Calculated properties

RPBE//rev-vdW-DF2 gives the formation of COOH* and H* from HCOOH* on the Rh(111) slab with EtCp preadsorbed at a surface density of 1.9 nm⁻² (1.57 nm² surface supercell) a reverse E$_a$ relative to isolated adsorbed products of 1.22 eV.
RPBE//rev-vdW-DF2 predicts that CH$_3$CH$_2$OH* → CH$_3$CH$_2$O* + H* on Ir(111) precovered with 2.9 CH$_2$CHCH$_2$/nm² (1.03 nm² surface supercell) (remark: the layer rearranges into a higher form than its reference, and a lower one may exist) has a reverse E$_a$ relative to isolated adsorbed products of 0.50 eV.
RPBE//rev-vdW-DF2 predicts that the decomposition of Al(CH$_3$)$_3$* to Al(CH$_3$)$_2$* + CH$_3$* on amidinate-covered Al/Ni-terminated NiAl(110) at 1.2 iPr-amd/nm² (1.64 nm² cell, iPr-amd: N,N'-diisopropylacetamidinate) (remark: the saddle has no imaginary mode on a rigid slab) has a reverse E$_a$ relative to isolated adsorbed products of 1.01 eV.
rev-vdW-DF2 predicts that the reaction SiH4* → SiH3* + H* on Ru(0001) precovered with 6.9 Cl per nm² (1.02 nm² cell) (remark: this method missed its lab check on clean surfaces' barriers) has a reverse E$_a$ relative to isolated adsorbed products of 0.44 eV.
RPBE//rev-vdW-DF2 gives SiH$_3$Cl* → SiH$_3$* + Cl* on F-precovered, Si-terminated tetragonal WSi$_2$(112) (16.9 F/nm²) (1.24 nm² surface supercell) (remark: the surface itself rearranges; the layer rearranges into a higher form than its reference, and a lower one may exist; the layer has a lower arrangement that the search missed; may include a further rebuilding of the surface) a reverse E$_a$ relative to isolated adsorbed products of 3.46 eV.
optB88-vdW//rev-vdW-DF2 predicts that dissociation of adsorbed SiH$_2$I$_2$ into SiHI$_2$* and H* on the Ru/Si-terminated (110) surface of CsCl-type RuSi at a Cl precoverage of 7.2 nm⁻² (0.97 nm² surface supercell) (remark: the same calculation in rev-vdW-DF2 missed its lab check on clean surfaces' barriers; the layer rearranges into a higher form than its reference, and a lower one may exist; the surface itself rearranges) has a reverse E$_a$ relative to isolated adsorbed products of 0.93 eV.
optB88-vdW//rev-vdW-DF2 gives the reaction SiI* + H* → HI* + Si* on Si-terminated TaSi2(10-12) precovered with 7.9 Si per nm² (1.53 nm² surface supercell) (remark: the same calculation in rev-vdW-DF2 missed its lab check on clean surfaces' barriers; the top lies below the separated reactants or products) a reverse E$_a$ relative to isolated adsorbed products of -0.02 eV.
RPBE//rev-vdW-DF2 predicts that the reaction H2* → 2 H* on Al-terminated RuAl(100) precovered with 3.7 N(CH3)2 per nm² (1.07 nm² surface supercell) (remark: the layer has a lower arrangement that the search missed; counts from the reactant's rearranged layer) has a reverse E$_a$ relative to isolated adsorbed products of 1.25 eV, a transition-state level on the energy profile, with the gas-phase reactant as zero of 1.14 eV and a change in transition-state energy from the clean surface, with both energies relative to the gas of 0.15 eV.
rev-vdW-DF2 gives the reaction Si3H8* → SiH3SiH2* + SiH3* on Si-terminated PtSi(011) (axes b < a < c) precovered with 6.3 Cl per nm² (1.58 nm² surface supercell) (remark: this method missed its lab check on clean surfaces' barriers; the surface itself rearranges) a reverse E$_a$ relative to isolated adsorbed products of 1.88 eV.
rev-vdW-DF2 gives SiH$_3$Cl(ads) → SiH$_2$Cl(ads) + H(ads) on Me-amd-precovered (1.9 nm⁻²) Ni/Si-terminated NiSi(111) (1.54 nm² cell, Me-amd: N,N'-dimethylacetamidinate) (remark: this method missed its lab check on clean surfaces' barriers; the layer rearranges into a higher form than its reference, and a lower one may exist; the search may have missed a lower arrangement of the layer; the barrier may be too low, as DFT didn't follow the whole path; getting through the layer probably has a higher barrier) a reverse E$_a$ relative to isolated adsorbed products of 1.20 eV and a transition-state level on the energy profile, with the gas-phase reactant as zero of -0.35 eV.
optB88-vdW//rev-vdW-DF2 gives SiH$_2$I$_2$(ads) → SiHI$_2$(ads) + H(ads) on Me-amd-precovered (3.2 nm⁻²) Co/Si-terminated CoSi(100) (1.56 nm² cell, Me-amd: N,N'-dimethylacetamidinate) (remark: the same calculation in rev-vdW-DF2 missed its lab check on clean surfaces' barriers; the layer rearranges into a lower form than its reference; the layer has a lower arrangement that the search missed; the barrier may be too low, as DFT didn't follow the whole path) a reverse E$_a$ relative to isolated adsorbed products of 1.60 eV.